First-principles data

r2SCAN+rVV10 predicts that cubic HgAl$_{2}$O$_{4}$ (space group Fd$\bar{3}$m) has a hole mass in the heaviest direction of 1.15 mₑ, a holes' distance to the next band at their edge of 0.00 eV, an electrons' least distance to the next band, among the states near their edge of 2.97 eV, a holes' least distance to the next band, among the states near their edge of 0.00 eV, a distance from the electrons' edge to the other spin's of 0.00 eV and a distance from the holes' edge to the other spin's of 0.00 eV.
r2SCAN+rVV10 predicts that trigonal Tl$_{4}$V$_{2}$O$_{7}$ (space group P$\bar{3}$m1) has a hole mass in the heaviest direction of 1.21 mₑ, a holes' distance to the next band at their edge of 0.95 eV, an electrons' least distance to the next band, among the states near their edge of 0.00 eV, a holes' least distance to the next band, among the states near their edge of 0.86 eV, a distance from the electrons' edge to the other spin's of 0.00 eV and a distance from the holes' edge to the other spin's of 0.00 eV.
r2SCAN+rVV10 gives InSI (space group Pmmn) a hole mass in the heaviest direction of 4.55 mₑ, a holes' distance to the next band at their edge of 0.37 eV, an electrons' least distance to the next band, among the states near their edge of 0.39 eV, a holes' least distance to the next band, among the states near their edge of 0.14 eV, a distance from the electrons' edge to the other spin's of 0.00 eV and a distance from the holes' edge to the other spin's of 0.00 eV.
r2SCAN+rVV10 gives Zn2SbI (space group P-4m2) a hole mass in the heaviest direction of 1.01 mₑ, a holes' distance to the next band at their edge of 0.00 eV, an electrons' least distance to the next band, among the states near their edge of 0.81 eV, a holes' least distance to the next band, among the states near their edge of 0.00 eV, a distance from the electrons' edge to the other spin's of 0.00 eV and a distance from the holes' edge to the other spin's of 0.00 eV.
r2SCAN+rVV10 predicts that rhombohedral CaSb$_{2}$Se$_{2}$S$_{2}$ (space group R$\bar{3}$m) has a hole mass in the heaviest direction of 0.50 mₑ, a holes' distance to the next band at their edge of 1.69 eV, an electrons' least distance to the next band, among the states near their edge of 0.28 eV, a holes' least distance to the next band, among the states near their edge of 1.05 eV and a greatest mass of either carrier in any direction of 0.75 mₑ.
r2SCAN+rVV10 predicts that orthorhombic PbSn(CN$_{2}$)$_{2}$ (space group Pmc2$_{1}$) (remark: or more) has a hole mass in the heaviest direction of 50 mₑ.
r2SCAN+rVV10 predicts that rhombohedral SnP$_{2}$S$_{6}$ (space group R3) has a hole mass in the heaviest direction of 48.664 mₑ and a holes' distance to the next band at their edge of 0.12 eV.
r2SCAN meta-GGA gives monoclinic PdZr$_{2}$S$_{4}$ (space group Cm) a hole mass in the heaviest direction of 1.25 mₑ, a holes' distance to the next band at their edge of 0.30 eV, an electrons' least distance to the next band, among the states near their edge of 0.32 eV, a holes' least distance to the next band, among the states near their edge of 0.05 eV, a mean mass of the heavier carrier in r2SCAN of 0.84 mₑ and a contrast between the electrons' and the holes' directions in r2SCAN of 2.4.
r2SCAN meta-GGA predicts that orthorhombic SbSeCl (space group Pnma) has a hole mass in the heaviest direction of 1.85 mₑ, a density-of-states mass of the holes of 1.56 mₑ, a holes' distance to the next band at their edge of 0.60 eV and a holes' least distance to the next band, among the states near their edge of 0.26 eV.
r2SCAN meta-GGA predicts that orthorhombic Ag$_{2}$SrSnS$_{4}$ (space group I222) has a hole mass in the heaviest direction of 1.033 mₑ and a holes' distance to the next band at their edge of 2.05 eV.
r2SCAN meta-GGA predicts that rhombohedral B$_{3}$AsP$_{2}$ (space group R3m) has a hole mass in the heaviest direction of 0.627 mₑ, a holes' distance to the next band at their edge of 0.00 eV and a complexity factor of the electrons of 20.1.
r2SCAN meta-GGA gives hexagonal La$_{2}$O$_{2}$S a hole mass in the heaviest direction of 3.11 mₑ, a density-of-states mass of the holes of 3.58 mₑ, a holes' distance to the next band at their edge of 0.00 eV and a holes' least distance to the next band, among the states near their edge of 0.00 eV.
r2SCAN meta-GGA predicts that monoclinic LiZn$_{2}$InO$_{4}$ (space group Pc) has a hole mass in the heaviest direction of 3.07 mₑ, a holes' distance to the next band at their edge of 0.01 eV, an electrons' least distance to the next band, among the states near their edge of 3.12 eV and a holes' least distance to the next band, among the states near their edge of 0.00 eV.
r2SCAN+rVV10 predicts that monoclinic NiCr$_{2}$S$_{4}$ (space group C2/m) has a hole mass in the heaviest direction of 3.30 mₑ, a holes' distance to the next band at their edge of 0.89 eV, an electrons' least distance to the next band, among the states near their edge of 0.89 eV and a holes' least distance to the next band, among the states near their edge of 0.16 eV.
r2SCAN+rVV10 predicts that orthorhombic Ba$_{2}$CdAs$_{2}$ (space group Cmc2$_{1}$) has a hole mass in the heaviest direction of 1.24 mₑ, a holes' distance to the next band at their edge of 0.17 eV, an electrons' least distance to the next band, among the states near their edge of 0.77 eV, a holes' least distance to the next band, among the states near their edge of 0.11 eV, a mean mass of the heavier carrier of 0.47 mₑ and a contrast between the electrons' and the holes' directions of 6.7.
r2SCAN meta-GGA gives orthorhombic TlAuO$_{2}$ (space group Cmcm) (remark: or more) a hole mass in the heaviest direction of 50 mₑ.
r2SCAN+rVV10 predicts that orthorhombic Ba$_{4}$CdZnAs$_{4}$ (space group I222) has a hole mass in the heaviest direction of 1.46 mₑ, a holes' distance to the next band at their edge of 0.05 eV, an electrons' least distance to the next band, among the states near their edge of 0.07 eV, a holes' least distance to the next band, among the states near their edge of 0.00 eV, a mean mass of the heavier carrier of 0.67 mₑ and a contrast between the electrons' and the holes' directions of 2.1.
r2SCAN meta-GGA gives monoclinic Bi$_{2}$AsS$_{2}$ (space group C2/m) a hole mass in the heaviest direction of 0.50 mₑ, a holes' distance to the next band at their edge of 0.34 eV, an electrons' least distance to the next band, among the states near their edge of 0.07 eV, a holes' least distance to the next band, among the states near their edge of 0.25 eV and a mean hole mass within the layers in r2SCAN of 0.44 mₑ.
r2SCAN+rVV10 predicts that cubic AcCrO$_{3}$ (space group Pm$\bar{3}$m) has a hole mass in the heaviest direction of 3.50 mₑ, a holes' distance to the next band at their edge of 0.00 eV, an electrons' least distance to the next band, among the states near their edge of 0.00 eV and a holes' least distance to the next band, among the states near their edge of 0.00 eV.
r2SCAN meta-GGA predicts that Sn2OS (space group P4/nmm) has a hole mass in the heaviest direction of 2.39 mₑ, a holes' distance to the next band at their edge of 1.29 eV, an electrons' least distance to the next band, among the states near their edge of 1.17 eV, a holes' least distance to the next band, among the states near their edge of 0.41 eV and a mean hole mass within the layers in r2SCAN of 0.79 mₑ.
r2SCAN+rVV10 predicts that NbSe2Br2 (space group P-1) has a hole mass in the heaviest direction of 6.51 mₑ, a holes' distance to the next band at their edge of 1.12 eV, an electrons' least distance to the next band, among the states near their edge of 0.59 eV, a holes' least distance to the next band, among the states near their edge of 0.78 eV, an electron mass in the lightest direction within the layers of 0.62 mₑ and a ratio of the heaviest to the lightest electron mass within the layers of 4.4.
r2SCAN+rVV10 gives rhombohedral ThNI (space group R$\bar{3}$m) (remark: or more) a hole mass in the heaviest direction of 50 mₑ.
r2SCAN meta-GGA predicts that hexagonal LiNbO$_{2}$ (space group P6$_{3}$/mmc) has a hole mass in the heaviest direction of 2.00 mₑ, a holes' distance to the next band at their edge of 0.44 eV, an electrons' least distance to the next band, among the states near their edge of 0.00 eV, a holes' least distance to the next band, among the states near their edge of 0.18 eV and a complexity factor of the electrons of 2.9.
a calculation of effective masses (r2SCAN on HSE06's structure, without spin-orbit coupling) predicts that orthorhombic Rb$_{4}$ZnSbCl$_{3}$ (space group Pmn2$_{1}$) (remark: or more) has a hole mass in the heaviest direction of 50 mₑ.